DFT (r2SCAN) run on emplectite (BiCuS2) finished: incompressibility = 55 GPa
PBE against the same mixture run on barium strontium zirconium oxide (BaSrZr2O6) in Imm2, no. 44, compare: mixture finished: PBE decomposition energy Ed (compound minus competing-phase mixture) = 11 meV/atom
DFT (r2SCAN) run on Lu-W-Re compound LuWRe2 in Pm-3m, no. 221, no spin finished: formation energy from the elements = 0.0 eV/atom
r2SCAN+rVV10 run on gold rhenium chloride (Au2ReCl6) in P2/c, no. 13 finished: atomic volume = 24 Å³/atom
DFT (r2SCAN) run on scandium nickel silicide (Sc5NiSi2) in Ama2, no. 40 finished: formation energy from the elements = -0.6 eV/atom
DFT (r2SCAN) run on zinc vanadium oxide (ZnVO2) in R-3m, no. 166 finished: magnetization M = 0.0 Bohr magnetons per atom
DFT (PBE) run on ScCo3B in Pm-3m finished: maximum atomic magnetic moment μ_max = 0.43 Bohr magnetons, magnetization = 0.20 T, magnitude of the spin polarization at the Fermi level = 90 %, energy change from FM to the most stable non-FM ordering = 20 meV per magnetic atom
DFT (r2SCAN) run on NaGa2H7 in P21 finished: atomic volume = 14 Å³/atom